DFT results

hexagonal Ca3 N1 in No. 193, neutral vacancy on the N sublattice, calcium-rich, 24 atoms/cell
functional: PET-MAD-S 1.6 (machine-learned potential)
formation energy: 0.02 eV

monoclinic Ca2 Ge2 Pt1 in No. 12, neutral Ge antisite on the Pt site, 30-atom cell, chemical potentials of the pure elements
functional: GGA-PBEsol
formation energy: 1.42 eV

orthorhombic Ag14 Ga1 Sn1 in No. 38, neutral vacancy on the Ag sublattice (site 2 of 7), 32-atom cell, chemical potentials of the pure elements
functional: r²SCAN
formation energy: 0.95 eV

Li4Sr3Si2N6 in C2/m, neutral Cu interstitial, 45-atom cell, from the pure elements
functional: r2SCAN+D3(BJ)-ATM
formation energy: 4.61 eV

trigonal Pt2 S2 Se4 Ti1 in No. 164, Cl-on-Se substitution (site 1 of 2), 1 out of 16
functional: rVV10
substitution energy: 0.01 eV

Pd3Se4 in C2/m, (110) surface, 10.9 Å film
functional: rMS-RPBEl
remark: doubtful: it includes the strain energy of another functional's geometry
surface energy: 0.29 J/m²

Li, (0001) film, about 15 Å thick, with Mn for the outermost Li
functional: r²SCAN
work function: 3.64 eV

Zr2TiCu in P4/mmm, (110) surface, 8.7 Å film
functional: r²SCAN
work function: 3.94 eV